First-principles data

Within DFT (r2SCAN), monoclinic Ca1 Se4 Sn1 Sr2 in Cm is found to have an E$_{hull}$ (compound itself excluded from the hull) of 13 meV atom⁻¹. orthorhombic Ag1 K2 P1 in Cmcm was studied in r2SCAN+rVV10, where its rigidity modulus equals 14 GPa and its modulus of elasticity in tension equals 36 GPa. KBaTa2O6 in P4/mmm was studied in DFT (r2SCAN), where its net magnetic moment μ equals 0.0 μB per atom. Within DFT (r2SCAN), orthorhombic Bi1 I1 O1 in Cmcm is found to have a r2SCAN electronic dielectric constant of 6.36.